Simulation summary

| formula | symmetry | case | theory | remark | result |
|---|---|---|---|---|---|
| TaNiTe₂ | Pmna | point defect Taᵢ⁰, 32-atom cell | r²SCAN+rVV10 | - | average DOS within approximately ±0.4 eV of the Fermi level 0.427 states/eV per atom |
| CaAlSi | I4₁md | point defect Ge_Si, 1 in 10 | r²SCAN | - | ΔE_sub -0.25 eV |
| GaAl₇P₄As₄ | P1 | point defect As_P⁰ (site 3 of 4), 32-atom cell, from the pure elements | MACE-MPA-0 (machine-learned potential) | - | defect formation energy 0.27 eV |
| AgPS | Pnma | (100)-oriented surface, 17.7 Å film | r²SCAN+rVV10 | doubtful: it includes the strain energy of another functional's geometry | E_surf 0.41 J/m² |
| HfZrSbAs | P6₃mc | point defect Ti_Zr, 1 in 8 | PBEsol | - | average DOS within approximately ±0.4 eV of the Fermi level 0.309 states/eV per atom |
| SrCoZnP | P4/nmm | - | PBEsol+DMFT | - | highest long-lived on-site d-electron moment in the paramagnetic (PM) phase 0.253 μB; maximum equal-time d-shell moment 1.411 μB; mass enhancement factor 1.312 |
| LaIr₄B₄ | P4₂/n | - | rev-vdW-DF2 | - | calculated band gap 0.00 eV |
| Mg₂Pd₅Au₅ | C2/m | - | r²SCAN+SOC | - | average DOS within approximately ±0.4 eV of the Fermi level 0.358 states/eV per atom |